compound & system & theory & remark & IIR per cell (E ⊥ surface) [km/mol] \\
\hline
OH-terminated α-cristobalite SiO2(101) with 4.9 single Si-OH groups per nm² & band of the Si-O stretch of OH bonded to Si (mixed with the motion of the slab's own bonds; the higher in wavenumber of 2 such; 2 modes per cell) at the reacting site after the step O-SiMe3* + AlMe3 → O-AlMe2* + SiMe4 (earlier: SiMe3(NMe2) binds at O-H and loses NMe2 as HNMe2), 1.6 nm² cell & rev-vdW-DF2 & not checked against measurements; the product may have lower forms & 8.8 \\